CoGe$_{2}$F$_{6}$ in C2/c, monoclinic by HSE06 -> largest magnitude of the magnetisation integrated over one Co-centred atomic sphere 2.66 Bohr magnetons
Sn2WF8 in C2/m by HSE06 -> largest magnitude of the magnetisation integrated over one W-centred atomic sphere 0.93 Bohr magnetons
Mn$_{2}$LiO$_{4}$ in C2/m, monoclinic by HSE06 -> largest magnitude of the magnetisation integrated over one Mn-centred atomic sphere 3.35 Bohr magnetons
CrGaCdO$_{4}$ in Imma, orthorhombic by HSE06 -> largest magnitude of the magnetisation integrated over one Cr-centred atomic sphere 2.51 Bohr magnetons